Calculations on the reaction Mo(acac)* + H* → Mo* + Hacac* on Mo(110) (Hacac: acetylacetone (enol), acac: acetylacetonate) with harmonic transition-state theory on r2SCAN+rVV10//rev-vdW-DF2 (remark: the same calculation in rev-vdW-DF2 missed its lab check on barriers; the barrier may be far too high, as the path may not begin at the reactant's lowest pose; only an estimate, as no saddle converged) yield a base-10 logarithm of the per-site forward rate constant in s⁻¹ at 200 °C and unit coverages of -5.0, a base-10 logarithm of the per-site forward rate constant in s⁻¹ at 300 °C and unit coverages of -2.0, a base-10 logarithm of the per-site forward rate constant in s⁻¹ at 400 °C and unit coverages of 0.1 and a lg(k_rev/s⁻¹) at 300 °C, site-normalised, unit coverages of 8.8. Calculations on the reaction Ru(EtCp)(dmpd)* → Ru(EtCp)* + dmpd* on Ru(0001) (dmpd: 2,4-dimethylpentadienyl) with harmonic transition-state theory on rev-vdW-DF2 (remark: this method missed its lab check on barriers; an adsorbed state has a lower form, perhaps behind a barrier; only an estimate, as no saddle converged) yield a decadic logarithm of the forward rate coefficient in s⁻¹ at 200 °C of 5.0, a decadic logarithm of the forward rate coefficient in s⁻¹ at 300 °C of 6.3 and a decadic logarithm of the forward rate coefficient in s⁻¹ at 400 °C of 7.2. Calculations on the reaction CH2CHC(O)CHCCHC* → CH2CHCO* + CHCCHC* on Rh(111) with harmonic transition-state theory on r2SCAN+rVV10//rev-vdW-DF2 (remark: the same calculation in rev-vdW-DF2 missed its lab check on barriers; the slab's lower magnetic state isn't used) yield a decadic logarithm of the forward rate coefficient in s⁻¹ at 200 °C of 1.7, a decadic logarithm of the forward rate coefficient in s⁻¹ at 300 °C of 3.8, a decadic logarithm of the forward rate coefficient in s⁻¹ at 400 °C of 5.2 and a lg(k_rev/s⁻¹) at 300 °C, site-normalised, unit coverages of 4.6. Calculations on the surface reaction Ir(acac)(CO)₂(ads) → Ir(CO)₂(ads) + acac(ads) on Ir(211) (acac: acetylacetonate) with harmonic transition-state theory on r2SCAN+rVV10//rev-vdW-DF2 (remark: the same calculation in rev-vdW-DF2 missed its lab check on barriers; the barrier may be too low, as DFT didn't follow the whole path) yield a decadic logarithm of the forward rate coefficient in s⁻¹ at 200 °C of 11.9, a decadic logarithm of the forward rate coefficient in s⁻¹ at 300 °C of 12.1, a decadic logarithm of the forward rate coefficient in s⁻¹ at 400 °C of 12.2, a lg(k_rev/s⁻¹) at 300 °C, site-normalised, unit coverages of 6.2 and a log10 of the reactive sticking probability at 300 °C of 0.0. With harmonic transition-state theory on RPBE//rev-vdW-DF2, we obtain for the reaction CH2NH* → CHNH* + H* on Si-terminated HfSi(210) (axes b < c < a) a decadic logarithm of the forward rate coefficient in s⁻¹ at 200 °C of 5.9, a decadic logarithm of the forward rate coefficient in s⁻¹ at 300 °C of 7.2, a decadic logarithm of the forward rate coefficient in s⁻¹ at 400 °C of 8.1, a lg(k_rev/s⁻¹) at 300 °C, site-normalised, unit coverages of 8.8 and a log10 of the reactive sticking probability at 300 °C of -2.1.